First-principles data

Within r²SCAN, the Sc4GeS3 (100) surface (space group I4/mmm) (film 5.2 angstroms in thickness) (remark: doubtful) is found to have a work function φ of 3.36 eV.
Within HSE06, a neutral oxygen-site vacancy (V_O) (next to 2 Mg and 4 Zn) in ordered Mg0.25Zn0.75O (space group I4/mmm) (40-atom cell, chemical potentials of the pure elements) (remark: doubtful: it includes the strain energy of another functional's geometry) is found to have a formation energy E_f of 5.06 eV.
Cadmium incorporated on the bismuth sublattice (Cd_Bi) in pyroxene-type GaBiO3 (site fraction 1/8) was studied in PET-OMat-S+D3(BJ) (machine-learned potential), where its substitutional energy equals 1.57 eV.
Cl substituting for C (site 3 of 3) in Ti4TaAl2C3 (space group R3m) (1 in 12) was studied in r2SCAN+D3(BJ)-ATM+SOC, where its near-Fermi-level density of states (DOS, window half-width ≈ 0.4 eV) equals 0.358 states/eV per atom.
RhRb3H6 (space group Fm-3m) was studied in PET-OMat-S+D3(BJ) (machine-learned potential), where its lowest zone-center optical phonon frequency (negative if imaginary) equals 78.65 cm⁻¹.
Within PET-OMat-S (machine-learned potential), a neutral copper-on-tin antisite (Cu_Sn) (5-fold site) in Sn4CuAu2 (space group C2/m) (28-atom cell, chemical potentials of the pure elements) is found to have a formation energy E_f of 0.93 eV.
Within PBEsol, In2GaPAs2 (space group Pm) is found to have a ΔE_f of -0.22 eV atom⁻¹.
Within PBEsol, Zn5S3Se2 (space group C2) is found to have an avg. distance from S to its 4 NNs of 2.326 Å.
The (001) facet of K2NiF4-type potassium tetrafluorocobaltate(II) (film 13.0 angstroms in thickness) was studied in LDA, where its magnetization M equals 0.43 μB/atom.
Within r²SCAN, a neutral antimony-on-arsenic antisite (Sb_As) (5-fold site) in Ir4La2SbAs3 (space group P-4m2) (calculated in a cell of 30 atoms) is found to have an average nearest-neighbor outward relaxation at the defect site of 0.111 Å and a largest host-atom relaxation distance of 0.115 Å.
Within HSE06, BiPd2Ba5 (space group Fmmm) is found to have a near-Fermi-level density of states (DOS, window half-width ≈ 0.4 eV) of 0.707 states/eV per atom.
InAlPt2Ta2 (space group P-4m2) was studied in TASK, where its reciprocal of the direction-averaged inverse hole effective mass equals 0.237 m_e.
Within HISS, hydrogen incorporated on the oxygen sublattice (H_O) (next to 1 Cu) in dicalcium cuprate (space group Immm) (doped with 16.7% hydrogen) (remark: doubtful: the average over energy may be far from the value at the Fermi level itself, and can even change the other way) is found to have a near-Fermi-level density of states (DOS, window half-width ≈ 0.4 eV) of 0.221 states/eV per atom.
Within r2SCAN+D4, a neutral Cs vacancy in CsNa2CuO2 (space group I4/mmm) (30-atom cell) is found to have a net spin magnetic moment per cell of 1 μ_B and a highest spin moment of any atom of 0.102 μ_B.
Within rVV10, an atomically thin sheet of Mo3WTaS10 (space group Cm) (2L) is found to have a cleavage energy E_cl of 0.51 J m-2.
Within MACE-MPA-0 (machine-learned potential), the Al2Ga3Y (10-10) surface (space group P-3m1) (film 7.8 angstroms in thickness) is found to have a γ_surf of 0.87 J m-2.